DFT results

## S1 Se1 Zr1, two-dimensional structure, biaxial in-plane strain ε = +1.6%
GFN1-xTB (tight binding) results
hole mass (harmonic mean over directions): 0.523 m_e
energy relative to the unstrained cell: 4.287 meV/atom
mean in-plane stress, positive in tension: 0.980 N/m

## tetragonal ordered HfGe0.5Si0.5O4 (I-4, #82)
mBJ results
remark: doubtful
hole mass (harmonic mean over directions): 1.772 m_e

## ScGaB2N4 (P-42m), +1.6% uniaxial strain along [110]
PBEsol results
hole mass (harmonic mean over directions): 1.228 m_e
energy relative to the unstrained cell: 2.252 meV/atom
uniaxial stress, positive in tension: 5.146 GPa

## Ba2YTaO6 (P4/mmm)
PBE results
remark: doubtful
hole mass (harmonic mean over directions): 0.714 m_e

## cubic Hf1 Pt1 Si1 (F-43m, #216)
PBE results
hole mass (harmonic mean over directions): 0.423 m_e

## WMoS2Se2 (P3m1), -1% uniaxial strain along [11-20]
GLLB-SC results
hole mass (harmonic mean over directions): 0.799 m_e

## trigonal Cu2 In1 O4 Sc1 (P-3m1, #164)
r2SCAN+D3(BJ) results
remark: doubtful
hole mass (harmonic mean over directions): 2.381 m_e

## trigonal AlAsO4 (aluminum orthoarsenate) (P3221, #154), in the AlPO4 lattice
PBE results
remark: doubtful
hole mass (harmonic mean over directions): 4.051 m_e